First-principles data

stannite-type copper magnesium tin sulfide, n-type conduction
functional: HSE06 + spin-orbit coupling
Seebeck coefficient at 600 K and a carrier concentration of 1e+18 cm⁻³: -393 μV/K
Seebeck coefficient at 600 K and a carrier concentration of 1e+19 cm⁻³: -205 μV/K
Seebeck coefficient at 600 K and a carrier concentration of 1e+20 cm⁻³: -72 μV/K